Compound	Space group	Method	Total magnetic moment per atom [μ_B/atom]
Li2EuGeS4	I-42m	BEEF-vdW	0.88